{"compound": "K3PaS8Y3", "space_group": "R-3m", "method": "r²SCAN+rVV10", "E(VB) − E(VB−1) in the spin channel of the valence-band maximum [eV]": 2.34, "energy offset to the valence-band maximum of the other spin channel [eV]": 2.29}
{"compound": "Ag4InY", "space_group": "F-43m", "method": "r2SCAN meta-GGA", "interband absorption edge [eV]": 0.50, "plasmonic figure of merit −ε′/ε″ at 633 nm": 0.70, "solar absorptance of an opaque sample [%]": 28, "VLT (10 nm film) [%]": 16, "⟨ε2^inter⟩ (800–2500 nm)": 56}